Calculated properties

Formula	System	Functional	Remark	C–H separation at charge state 0 [Å]	Harmonic C-H stretch frequency at charge 0 [cm⁻¹]	Anharmonic ν̃(C–H) stretch, charge state 0 [cm⁻¹]	C-D stretch frequency in the harmonic approximation, charge state 0 [cm⁻¹]	Anharmonically corrected C-D stretch wavenumber for charge state 0 [cm⁻¹]
O vacancy with added NH near the interface of nitrided SiO2 on the polar faces of 4H-SiC	interface 1, 4H-SiC(0001) (Si face) against nitrided a-SiO2, site 0.9 Å into the SiO2	r2SCAN	one site in one model; the passivant doesn't stay bonded at the defect; this method missed its lab check	1.087	3119	2997	2290	2224